DFT results

| compound | space group | case | method | remark | result |
|---|---|---|---|---|---|
| tungsten ruthenium oxide (WRuO4) | Cmmm | +1% biaxial strain in the (010) plane | PBEsol | - | volume per atom 10.9 Å^3/atom |
| tantalum niobium nitride (Ta2NbN3) | P-6 | -1% biaxial strain in the (10-10) plane | PBEsol | - | c lattice constant 2.866 Å; crystal density 12.40 g cm⁻³; ⟨dNN⟩ 2.065 Å; shortest Nb nearest-neighbour distance 2.147 Å; longest Nb–neighbour distance in the first coordination sphere 2.157 Å; strain perpendicular to the (10-10) plane 0.731 % |
| rock-salt LaP | - | +1.2% shear strain between [110] and [001] | WC | doubtful | density of states within about 0.2 eV of the Fermi energy 0.115 states/eV per atom |
| barium zirconium telluride (BaZrTe6) | Amm2 | -1.5% biaxial strain in the (001) plane | PBE+D3(BJ) | - | lattice parameter a 4.247 Å; lattice parameter b 4.261 Å; c lattice constant 26.26 Å; crystal density 6.948 g cm⁻³; ⟨dNN⟩ 3.060 Å; shortest Zr nearest-neighbour distance 2.949 Å |
| HfWN2 | P-6m2 | - | PET-OMat-S (machine-learned potential) | - | GH 108.1 GPa; Young's modulus (Voigt–Reuss–Hill average) 289.6 GPa; elastic tensor component C11 395.4 GPa; elastic tensor component C12 199.5 GPa; elastic tensor component C13 274.6 GPa; elastic tensor component C33 463.0 GPa |
| calcium gold nitride (Ca2AuN) | Fm-3m | at 2.5 GPa | WC | doubtful: the gap is so narrow that the bands may be inverted | CBM effective mass 0.14 m_e |
| Pt4SiGe3 | Pm | - | r²SCAN | doubtful: it includes the strain energy of another functional's geometry | formation enthalpy -0.52 eV per atom |
| strontium calcium fluoride (SrCa2F6) | I4/mmm | +3% uniaxial strain along [100] | PET-OMAD-S (machine-learned potential) | - | volume per atom 14.3 Å^3/atom |
| intermetallic Ru5Cu3 | Im-3m | - | SevenNet-l3i5 (machine-learned potential) | - | softest optical mode frequency at q = 0 (negative if unstable) -96.50 cm⁻¹ |
| elpasolite-type Rb2NaAlF6 | - | - | TPSS | - | formation enthalpy -3.18 eV per atom |
| GeSiO4 | P21 | -3.6% biaxial strain in the (100) plane | HSE06 | - | calculated lowest direct bandgap 5.778 eV |
| NiAs-type NiBi | P63/mmc | - | optB88-vdW | - | volume per atom 19.9 Å^3/atom |